Calculated properties

cubic Y₆Al₂C (space group No. 225)
functional: MS-B86bl
ΔH_f: -0.36 eV/atom